DFT results

| compound | symmetry | case | theory | remark | result |
|---|---|---|---|---|---|
| a-InGaZnO (In:Ga:Zn = 1:2:1) | - | Ga atom (bonded to 5 O; 3.50 Å from the defect) at interstitial H (charge -1; as a hydroxyl; nearest metals Zn at 2.3 Å, Zn at 2.4 Å, Zn at 2.6 Å, Ga at 2.8 Å and Ga at 3.5 Å) | r2SCAN meta-GGA | such values missed their lab check; a learned potential made the glass; metals trap two of the electrons, and in HSE06 such forms are almost never as stable as charge +1; includes a lasting rearrangement of the glass | ⁷¹Ga NMR quadrupolar coupling parameter C_Q -18.4 MHz; quadrupole asymmetry parameter η 0.62 |
| vacancy-compensated Y-doped Pca2₁ HfO2, Y on 12.5% of cation sites and vacancies on 3.12% of O sites | - | clamped to the polar phase's (001) plane at 0% biaxial strain, in its own lowest orientation, one quasi-random Hf28Y4O62 cell | HSE06 on r2SCAN+rVV10 geometries | not checked against measurements | total energy relative to the ferroelectric orthorhombic (Pca2_1) film 0.0 meV per formula unit |
| HfO2 | Pca21 | Si on Hf's site next to Sr on Hf's site, charge -2, C1 symmetry, local vibrational mode: the 2nd highest of 3 | r2SCAN meta-GGA | - | fractional contribution of the defect's silicon atom to the kinetic energy of the mode 0.28; fraction of the mode's kinetic energy on an O atom 1.66 Å from the defect's Si (larger fraction of 2 such atoms) 0.25; fraction of the mode's kinetic energy on an O atom 1.66 Å from the defect's Si (smaller fraction of 2 such atoms) 0.21; squared amplitude of the normalised mass-weighted eigenvector on one O atom at a distance of 1.68 Å from the defect Si 0.08 |
| α-alumina | R-3c, rhombohedral | Y incorporated on the Al sublattice next to La incorporated on the Al sublattice, charge -1, spin 1/2, about C1 symmetry, nucleus: O with 3 Al at 1.78 to 1.97 Å and 1 La at 2.18 Å, 3.19 Å from the atom with the most spin | HSE06 hybrid DFT | - | isotropic ¹⁷O HFCC -60.4 MHz; A_dip(¹⁷O) (A∥ = A_iso + 2A_dip) -7.14 MHz; ¹⁷O quadrupolar coupling constant CQ 3.61 MHz; η 0.89; N↑ − N↓ in the atom's Voronoi cell 0.109 electrons; net s-electron spin within the atom's projector augmented-wave sphere 0.006 electrons |
| rhombohedral barium titanate | - | Fe incorporated on the Ti sublattice, in the growth that favours it most, with chemical potentials relative to the elements of -3.17 eV for Fe and -8.9 eV for Ti | r2SCAN with HSE06 band edges | not converged with the cell's size; not checked against measurements | E_form at the VBM (q = +3) -1.96 eV |
| hydroxylated (101) face of α-cristobalite SiO2 with 4.9 OH nm⁻² present as single silanols | - | band of the antisymmetric Hf-Cl stretch of Cl bonded to Hf (one mode per cell) at the reacting site after the step Hf-O-H* + HfCl4 → Hf-O-HfCl3* + HCl (earlier: HfCl4 binds at O-H and loses Cl as HCl, then H2O replaces the grafted group's Cl with OH, releasing HCl (three times)), 1.6 nm² cell | DFT (PBEsol) | the product may have lower forms | mean bond distance of the stretching bonds 2.402 Å |
| bare Ta(110) surface | - | ordered monolayer of the sulfonic acid C6H6O3S (R-SO3H → RSO3* + ½ H2, R = phenyl), 4.35 molecules per nm², 2 per cell | optB88-vdW on rev-vdW-DF2 geometries | not checked against measurements | SAM formation energy per molecule vs the unfunctionalized surface and gas-phase precursor (negative if exothermic) -3.14 eV |
| AlI2 adsorbed on the Cl-precovered (6.6 nm⁻²), Al/Co-terminated CoAl(110) surface | - | 0.91 nm² cell | r2SCAN+rVV10//rev-vdW-DF2 | the same calculation in rev-vdW-DF2 missed its lab check on clean surfaces; an adsorbed state may be short-lived; the slab's lower magnetic state isn't used | formation energy with Al(s), HI(g) and H2(g) as reference states -3.52 eV |
| N_O near the a-Al2O3/a-InGa3Zn2O8 interface | - | 0.2 Å into the amorphous InGa3Zn2O8 from interface 1, at a site bonded to 1 Al + 1 Ga + 1 Zn | r2SCAN meta-GGA | one site in one model; one charge is only metastable; the glass itself may hold the carrier; a nearby site is lower; a lower state of another sort isn't counted; includes a wider rearrangement of the stack; not converged with the cell's size; an unsure charge correction; its depth differs with its charge; the same calculation in HSE06 missed its lab check | Et − Ev (+5/+4), a-InGa3Zn2O8 -0.17 eV |
| bare Si(111), with adatoms and rest atoms (2×2) | - | surface Si atom (bonded to 2 Si, and to In of the adsorbate; 0.8 Å above the adsorbate-free surface's top heavy atom) beside reacted InMe3 (split into CH3In (on Si) and 2 × CH3 (on Si)), coverage 0.65 per nm² | r2SCAN on r2SCAN+rVV10 geometries | the real surface's full reconstruction is left out; other products may be lower | ground-state Bader charge of Si 0.01 e; Si Bader charge (core-hole state, incl. hole charge) -0.62 e |
| RuO4 on the bare (0001) facet of hexagonal La2O3 | - | coverage 0.83 per nm², intact | r2SCAN+rVV10 | - | shortest interfacial O-La bond, adsorbate O to substrate La 2.60 Å; shortest interfacial Ru-O bond, adsorbate Ru to substrate O 2.13 Å; largest Ru-O bond length change, adsorbed minus free molecule 0.045 Å |
| molybdenum phosphide | P-6m2, hexagonal | solute Mn atoms, rich limits set by the pure elements or spontaneous vacancies, ignoring other compounds | PBEsol on r2SCAN geometries | the same calculation in r2SCAN missed its lab check; this route is in doubt | equilibrium activation energy for diffusion by the P vacancy mechanism, relative to its most stable site (Mo-rich limit) 4.50 eV; P-rich equilibrium activation enthalpy of diffusion via V_P, with its most stable site as the zero of energy 9.08 eV |
| a-InGaZnO (In:Ga:Zn = 2:1:3) | - | O atom (bonded to 1 In and 3 Zn; 2.86 Å from the defect) at an O vacancy (charge +2; the missing O was bonded to 1 In, 1 Ga and 2 Zn; nearest metals Zn at 2.1 Å, Zn at 2.3 Å, In at 2.4 Å, Ga at 2.4 Å and Zn at 3.3 Å) | r2SCAN meta-GGA | such values missed their lab check; a learned potential made the glass | ¹⁷O quadrupole coupling C_Q (eQV_zz/h) 2.24 MHz; quadrupole asymmetry parameter η 0.51 |
| 3C-SiC (F-43m) with O on 6.25% of the Si sites (3.0×10²¹ cm⁻³) | - | periodic array of neutral dopants, at the undoped r2SCAN lattice, site symmetry mm2, no spin-orbit coupling | HSE06 on r2SCAN geometries | not checked against measurements | VBM shift upon doping, with host-core alignment -0.014 eV; spectral weight PKm(k) of the valence band edge state 75 %; O contribution to the valence band maximum 3.9 %; VB edge exchange splitting (minority spin minus majority spin) 0.017 eV; shift of the conduction band minimum on doping, referenced to the host atomic cores 0.423 eV; CBM spectral weight 85 % |
| Ga2O3 in the amorphous state | - | Ga atom (bonded to 6 O; 3.48 Å from the defect) at an O vacancy (charge 0; the missing O was bonded to 3 Ga; nearest metals Ga at 1.5 Å, Ga at 1.6 Å, Ga at 2.1 Å, Ga at 3.2 Å and Ga at 3.4 Å) | HSE06 on r2SCAN geometries | such values missed their lab check; a learned potential made the glass | ⁷¹Ga NMR quadrupolar coupling parameter C_Q -13.9 MHz |
| zb-ZnO:Li,Y with Li on 16.7% and Y on 16.7% of cation sites | - | stress-free, one quasi-random Zn32Li8Y8O48 cell | r2SCAN+rVV10 | the same calculation in HSE06 missed its lab check | theoretical electronic band gap (counting any defect levels) 2.0 eV |
| the gas-phase protolysis GeClI3 + HI → GeI4 + HCl | - | - | ωB97M-V//ωB97X-D3(BJ) | - | enthalpy of reaction at 298 K -8.5 kJ mol⁻¹; Gibbs free energy of the products relative to the reactants at 100 °C and 1 bar -1.7 kJ mol⁻¹; Gibbs free energy of the products relative to the reactants at 200 °C and 1 bar 0.6 kJ mol⁻¹; Gibbs free energy of the products relative to the reactants at 300 °C and 1 bar 2.9 kJ mol⁻¹; Gibbs free energy of the products relative to the reactants at 400 °C and 1 bar 5.3 kJ mol⁻¹ |
| interstitial H near the interface of amorphous HfO2 on amorphous In2O3 | - | 3.2 Å into the amorphous In2O3 from interface 1, bonded to 1 O at charge +1, bonded to 1 In at charge -1 | TASK | one site in one model; one charge is only metastable; includes a wider rearrangement of the stack; not converged with the cell's size; the same calculation in HSE06 missed its lab check | Et − Ev (0/-1), a-In2O3 -0.02 eV |
| amorphous TiO2 | - | reaction Ti-O + CH3OH → Ti-OCH3 + H-O of one molecule with one Ti-O bond, at one 1.93 Å bond picked for a low product, with the attacked Ti bonded to 5 O, and the leaving O to 2 Ti at an angle of 155° to the bond | r2SCAN on r2SCAN+rVV10 geometries | the same calculation in r2SCAN+rVV10 missed its lab check on reaction energies; a learned potential made the glass; other bonds change too; the search is unsure in glasses with a metal; the attacked bond doesn't fully break; includes a lasting rearrangement of the glass | reaction energy relative to the gas-phase molecule and the pristine glass (negative = exothermic) 0.30 eV |
| amorphous In-Zn oxide (In:Zn = 1:3) | - | Zn atom (bonded to 4 O; to 5 O without the defect; 1.96 Å from the defect) at an O vacancy holding one H (charge -1; as H on metal; the missing O was bonded to 1 In and 3 Zn; nearest metals In at 1.7 Å, Zn at 1.9 Å, Zn at 2.0 Å, Zn at 2.2 Å and Zn at 3.1 Å) | HSE06 on r2SCAN geometries | such values missed their lab check; a learned potential made the glass; it may ionize in a larger cell; metals trap two of the electrons, and in HSE06 such forms are almost never as stable as charge +1 | ⁶⁷Zn C_Q -17.9 MHz |
| P2O5-SiO2 glass with an atomic ratio Si:P of 8:1 (model composition Si32P4O74) | - | reaction Si-O + CH3OH → Si-OCH3 + H-O of one molecule with one Si-O bond, at one 1.61 Å bond picked as typical, with the attacked Si bonded to 4 O, and the leaving O to 2 Si at an angle of 162° to the bond, with the molecule beside it, before it reacts | r2SCAN+rVV10 | the glass is a bond-switching model | distance between the attacked Si and the leaving O 1.62 Å; Si–O distance (attacked atom to the molecule's O) 2.92 Å; O–H distance (O from the molecule, H the transferred atom) 0.97 Å; interatomic distance between the departing O and the migrating H 3.08 Å |
| amorphous GaZnO_x (Ga/Zn = 2/1) | - | O atom (bonded to 2 Ga and 1 Zn; 3.35 Å from the defect) at an O vacancy (charge 0; the missing O was bonded to 2 Ga and 1 Zn; nearest metals Ga at 1.5 Å, Ga at 1.6 Å, Zn at 2.4 Å, Zn at 3.1 Å and Ga at 3.2 Å) | LAK on r2SCAN geometries | such values missed their lab check; a learned potential made the glass; the sign means little, as η is near 1 | ¹⁷O quadrupole coupling C_Q (eQV_zz/h) 5.05 MHz |
| wurtzite gallium nitride | - | Mn incorporated on the Ga sublattice next to As incorporated on the N sublattice, charge +1, spin 3/2, about Cs symmetry, nucleus: Ga with 4 N at 1.93 to 1.95 Å, 3.29 Å from the atom with the most spin, mean of 2 alike | r2SCAN on HSE06 geometries | the sign means little, as η is near 1 | ⁶⁹Ga quadrupolar coupling constant CQ 6.15 MHz |
| HF attack on a Ge(SiH3)(OH)F-SiH3 cluster representing SiGe with Ge–Si bond rupture in aqueous medium | - | 3 further explicit waters, etchant at 1 mol/L, associative path | B3LYP-D4/C-PCM | this method missed its lab check; ωB97M-V's barriers for Ge and SiGe are far above those from measured etch rates | Gibbs energy change at 25 °C on going from the structure at the foot of the ωB97M-V barrier to the one at its top 174.5 kJ mol⁻¹ |